First-principles data

compound  method  E − E$_{start}$ [eV]
Si: the Si(001) surface with 1 N and 1 H added, and 3 Si removed, structure da9979  DFT (r2SCAN)  -0.77